compound	method	valence band discontinuity ΔE$_v$ (positive if higher in MgGeO$_3$) [eV]	conduction band discontinuity ΔE$_c$ (positive if higher in MgGeO$_3$) [eV]
C2/c MgGeO3(110) on Cmc21 Rb2S3(110), fit 2	r²SCAN+rVV10 with HSE06 band edges	-2.76	-0.567